Task: estimate the r2SCAN+D3(BJ) result for a 2D slab of Ga2TeSe (remark: doubtful).
Answer: VBM depth below vacuum 5.62 eV

Task: estimate the HSE06@PBE result for Mg2SnSiN4 (I-4).
Answer: calculated VBM–CBM gap 3.54 eV

Q: What does GFN1-xTB (tight binding) give for Ga4SbAs3 (P-43m, no. 215)?
A: The volume per atom is 25.3 Å3/atom.

Task: estimate the DFT-PBEsol result for vanadium diselenide (Pa-3, no. 205) (at 3 GPa).
Answer: largest local magnetic moment (spin contribution) 2.284 Bohr magnetons